DFT results

| Compound | Case | Theory | Bond distance of the new Hf-Si bond in the final state [Å] |
|---|---|---|---|
| dimerized Si(100)-(2×1) surface saturated with one H atom per dimer atom | reaction Si-H* + HfCp2Me2 → Si-Hf(C5H5)2Me* + CH4 (HfCp2Me2 = bis(cyclopentadienyl)dimethylhafnium), 1.18 nm² surface unit cell | r2SCAN+rVV10 | 2.81 |